Simulation summary

* CoZn<sub>5</sub>Hf<sub>6</sub>N<sub>2</sub> (space group Cm), closely spaced impurity pair: DFT-PBEsol interaction energy of the pair (negative for attraction) 0.018 eV
* Au<sub>16</sub>Fe<sub>2</sub>Ti<sub>9</sub> (space group C2/m), far configuration: DFT (r2SCAN) (remark: doubtful: the cells may be in different spin or electronic states, so their differences needn't come from the stated change) interaction energy of the pair (negative for attraction) 0.094 eV
* V<sub>4</sub>O<sub>9</sub>N (space group P1), closely spaced impurity pair: LDA+U (remark: doubtful: it includes the strain energy of another functional's geometry) interaction energy of the pair (negative for attraction) -0.323 eV
* Ga<sub>6</sub>In<sub>3</sub>As<sub>8</sub>Te (space group R3m), far configuration: DFT-PBEsol (remark: doubtful) interaction energy of the pair (negative for attraction) 0.239 eV
* Hg<sub>6</sub>Cd<sub>9</sub>Te<sub>2</sub>Se<sub>13</sub> (space group Cm), closely spaced impurity pair: Stillinger-Weber (force field) interaction energy of the pair (negative for attraction) -0.100 eV
* Sn<sub>6</sub>Au<sub>5</sub>PtSb<sub>6</sub> (space group P1), pair in the middle configuration: hybrid DFT (HSE06) (remark: doubtful: it includes the strain energy of another functional's geometry) interaction energy of the pair (negative for attraction) -0.164 eV
* ZnAg5Nb2S8 (space group P1), close pair: r2SCAN+D3(BJ)-ATM (remark: doubtful: it includes the strain energy of another functional's geometry) interaction energy of the pair (negative for attraction) 0.102 eV
* Al13Ge2P10Sb5 (space group P1), middle pair: DFT (r2SCAN) interaction energy of the pair (negative for attraction) -0.239 eV
* Ga<sub>8</sub>Al<sub>4</sub>As<sub>2</sub>BiSb<sub>9</sub> (space group Pm), closely spaced impurity pair: CAM-B3LYP+SOC (remark: doubtful: it includes the strain energy of another functional's geometry) interaction energy of the pair (negative for attraction) 0.007 eV
* Zn<sub>3</sub>Au<sub>2</sub>Cu<sub>16</sub>Pt<sub>3</sub> (space group P1), closely spaced impurity pair: DFT-PBEsol (remark: doubtful: the reference from which the result counts may be unsound) interaction energy of the pair (negative for attraction) 0.041 eV
* Ti5NbNi6Ag3 (space group Cm), close pair: DFT (LDA) (remark: doubtful: it includes the strain energy of another functional's geometry) interaction energy of the pair (negative for attraction) 0.026 eV
* Zn<sub>4</sub>Ag<sub>4</sub>TaSc<sub>7</sub> (space group C2/m), far configuration: r2SCAN+SOC (remark: doubtful: it includes the strain energy of another functional's geometry) interaction energy of the pair (negative for attraction) -0.005 eV
* W4Ir4MnCo7 (space group Cm), close pair: r2SCAN+rVV10 (remark: doubtful: it includes the strain energy of another functional's geometry) interaction energy of the pair (negative for attraction) 0.260 eV
* W<sub>15</sub>Pd (space group R-3m), far configuration: PET-MAD-S 1.6 (machine-learned potential) interaction energy of the pair (negative for attraction) -0.087 eV
* Nb<sub>6</sub>CS<sub>7</sub> (space group P1), pair in the middle configuration: MACE-MPA-0 (machine-learned potential) interaction energy of the pair (negative for attraction) -0.010 eV
* Nb<sub>16</sub>Hf<sub>2</sub>C<sub>15</sub> (space group P1), far configuration: PET-OMAD-S (machine-learned potential) interaction energy of the pair (negative for attraction) 0.064 eV